PBEsol run on CuPt2Ru5Zn2 in No. 5 (remark: doubtful: the cell and its end members may not have kept one structure) finished: ΔH_mix relative to Cu3PtZn (C2/c) and Ru3PtZn (C2/c) = 94.64 meV atom⁻¹